Simulation summary

Crystal	Symmetry	Functional	Incompressibility [GPa]
Cu$_3$Sn$_2$Sb	P6$_3$/mmc	r2SCAN+rVV10	94
TiW$_{18}$O$_{38}$	P3	r2SCAN	236
Gd$_3$Mg$_2$AlSi$_2$O$_{12}$	I4$_1$/acd	r2SCAN	164
Al$_3$O$_3$(PO$_4$)	R3m	r2SCAN	188